Calculated properties

AlNaSi (#129) by PBEsol => computed energy band gap 0.00 eV; vs experiment: band gap = 0 eV (a metal, no gap)
ordered AgGa0.5Al0.5S2 (#82), +1.6% biaxial strain in the (001) plane by PET-OMAD-S (machine-learned potential) => softest optical mode frequency at q = 0 (negative if unstable) 35.58 cm-1
RhCo5 (#25) by LDA => density of electronic states g(E) within roughly 0.4 eV on either side of the Fermi level 1.212 states/eV per atom, spin polarisation of the electronic states near the Fermi level -27.16 %, largest single-site spin moment (m_max) 1.790 μ_B
scheelite-type silver(I) perrhenate by PBE => elastic constant C44 4.13 GPa, polycrystalline Poisson's ratio ν (Hill average) 0.424, speed of sound (longitudinal, polycrystalline) 2.315 km/s, transverse sound velocity vt of the polycrystalline aggregate 0.843 km/s, θD from elastic constants 115.4 K
CoSi (Pnma) by PBEsol => density of states at the Fermi energy 0.636 states/eV per atom, total-energy difference E − E_Pmmn -94.99 meV per atom
BiScYLaO6 (#6) by optB86b-vdW (remark: doubtful: it includes the strain energy of another functional's geometry) => formation energy from the elements -3.00 eV per atom
GaBiO3 (#194) by WC => average electron effective mass 0.30 m_0
Mo2WC3 (#187), -2% uniaxial strain along [1-100] by PET-MAD-S 1.6 (machine-learned potential) => cell volume per atom 10.3 Å³/atom